| formula | symmetry | method | result | expt. |
|---|---|---|---|---|
| ZrVS8 (zirconium vanadium sulfide) | P422, No. 89 | SevenNet-l3i5 (machine-learned potential) | volume 19.5 Å^3/atom | - |
| Ta2O5 (tantalum oxide) | Cmmm, No. 65 | HSE06@PBE | calculated largest energy gap near the Fermi level 3.940 eV; calculated E_LUMO − E_HOMO 3.940 eV | Ta2O5 (phase not stated): band gap = 4.2 eV (300 K) |